Task: estimate the rev-vdW-DF2 result for HfZr3Sn2S4Se8 (space group Cm) (remark: doubtful: the gap is so narrow that the bands may be inverted).
Answer: electron band mass 0.43 m_e

Q: What does PET-MAD-S 1.6 (machine-learned potential) give for ZrTi5C6 (space group #12)?
A: The V/N is 11 Å³ per atom.